Computed values

crystal & symmetry & method & result & experimental value \\
\hline
NaBa2RhO6 (sodium barium rhodium oxide) & Imm2 & r2SCAN meta-GGA & computed Eg^dir 0.59 eV & - \\
CdZnS2 & Pmc21 & r²SCANh & computed Eg^dir 2.64 eV; crystal density 4.51 g/cm³; energy relative to competing phases 13 meV per atom & - \\
Mg2CoO3 (magnesium cobalt oxide) & Immm & HSE06 hybrid DFT & computed Eg^dir 4.50 eV & - \\
Sr2NbMoO6 & P21/c & HSE06 hybrid DFT & computed Eg^dir 1.54 eV & - \\
RbBF4 & F-43m & DFT (PBE) & computed Eg^dir 6.95 eV & - \\
BiAuSCl2 & Cmcm & HSE06 hybrid DFT & computed Eg^dir 2.16 eV & - \\
FeSi-type OsSi & - & HSE06 hybrid DFT & computed Eg^dir 1.19 eV & band gap = 0.34 eV (direct) \\
α-LiGaO2 & R-3m & PBE0 & computed Eg^dir 6.88 eV; crystal density 5.13 g/cm³; energy relative to competing phases 61 meV per atom & LiGaO2 (Pna21): band gap = 5.2 eV; LiGaO2 (orthorhombic, Pna21): density = 4.175 g/cm³ \\